First-principles data

formula; symmetry; functional; energy of mixing from GeSiO4 and GeSnO4 in the C2 structure [meV/atom]
Ge2SnSiO8; #1; PBEsol; -2.735